Simulation summary

potarite (PdHg) | DFT-PBE | magnetic moment 0.00 μB/atom
calcium overlayer separated from the (110) surface of InP by 3 planes of ZnSe | DFT-PBEsol | base-10 logarithm of the density of mid-gap states 12.65 per eV and cm² | separation work 0.917 J/m^2
hafnon (hafnium silicate), (100) surface | DFT-r2SCAN | E_vac − E_VBM 7.80 eV
CeRu3C (Pm-3m) | DFT-r2SCAN | theoretical bandgap 0.00 eV